DFT results

C13H10BF2N3 (space group Cc, no. 9) by r²SCAN+rVV10 => shortest H–N bond length 1.01 angstrom, shortest C–H bond length 1.08 angstrom, shortest C–N bond length 1.34 angstrom, minimum C–C interatomic distance 1.39 angstrom, shortest B–F bond length 1.40 angstrom